Simulation summary

Task: estimate the PBE0-D3(BJ)//ωB97X-D3(BJ) result for gas-phase H2O⁺ formation via e⁻ + Co(CO)2(NO)(OH2) → Co(CO)2(NO) + H2O⁺ + 2e⁻ (remark: not checked against measurements).
Answer: 0 K thermochemical threshold energy 12.93 eV

Task: estimate the r2SCAN on r2SCAN+rVV10 geometries result for a C atom (bonded to 3 H and C; 3.7 Å above the adsorbate-free surface's top heavy atom) of intact adsorbed iPrOH on NiAl(110) (clean surface) (θ = 1.08 nm⁻²) (remark: the hole is probably overscreened in this small cell).
Answer: final-state Bader charge of C, including the core-hole charge -1.12 e and adsorbate's uptake of Bader electrons in response to core ionisation (overstates the charge transfer) 0.30

Q: What does hybrid DFT (HSE06) give for the nitrogen vacancy in wurtzite AlN (charge -2, spin 1/2, about Cs symmetry, nucleus: Al with 4 N at 1.86 to 1.90 Å, 5.24 Å from the atom with the most spin, mean of 2 alike)?
A: The aluminum-27 nuclear quadrupole coupling eQV_zz/h is -3.20 MHz, the η is 0.58, the Voronoi atomic spin population ρ is 0.010 electrons, the PAW-sphere s spin population of the atom is 0.003 electrons, the p contribution to the site's PAW-sphere spin magnetisation is 0.004 electrons and the d-projected spin magnetization within the atom's PAW sphere is 0.001 electrons.

Task: estimate the rev-vdW-DF2 result for adsorbed SiBr3CH3 on Mo(110).
Answer: nearest surface Mo distance from adsorbate Br 2.77 Å, d(C–H) in the adsorbate 1.10 Å, d(C–Si) in the adsorbate 1.87 Å and d(Si–Br) in the adsorbate 2.29 Å

Task: estimate the scalar-relativistic ωB97M-V result for an isolated neutral Be–Hg atom pair (lowest-energy state found, zero impact parameter, as a function of c.m. collision energy) (remark: not checked against measurements).
Answer: closest-approach distance at 1 eV 2.006 Å, closest-approach distance at 3 eV 1.723 Å, closest-approach distance at 10 eV 1.400 Å, closest-approach distance at 30 eV 1.113 Å, closest-approach distance at 100 eV 0.836 Å and closest-approach distance at 300 eV 0.607 Å

Task: estimate the rev-vdW-DF2 result for SiHMe3 adsorbed on bare cubic TaN(100), distorted (coverage 0.65 per nm², reacted: split into SiC3H9 (on N) and H (on Ta), 1 Si-H bond opened) (remark: the same calculation in r2SCAN+rVV10 missed its lab check; the thin slab distorts; the surface is metastable, as it has a lower form; other products may be lower).
Answer: reactive adsorption energy from the gas (negative if exothermic) -1.05 eV

Q: What does PBE0-D3(BJ)//ωB97X-D3(BJ) give for the production of SH⁻ plus Si(SH)3 by dissociative attachment of a free electron to vapor-phase Si(SH)4 (remark: not checked against measurements)?
A: The 0 K thermochemical threshold energy is 1.41 eV.

Q: What does rev-vdW-DF2//r2SCAN+rVV10 give for the reaction [C11H19O2]* + HfCp(NMe2)3 → NMe2* + [C11H19O2]Hf(C5H5)(NMe2)2* (HfCp(NMe2)3 = (cyclopentadienyl)tris(dimethylamido)hafnium) at a full inhibitor layer of 2,2,6,6-tetramethyl-3,5-heptanedione (enol) (bound by Hthd + OH* → C11H19O2* + H2O; 1.4 per nm²), less one molecule per cell, on amorphous SiO2 surface with an OH density of 4.1 nm⁻² (1.45 nm² supercell) (remark: not checked against measurements; one patch of a glass that a learned potential made; other bonds change too; the slab has a lower form)?
A: The adsorbed-product state energy with respect to the isolated reactants is -1.87 eV.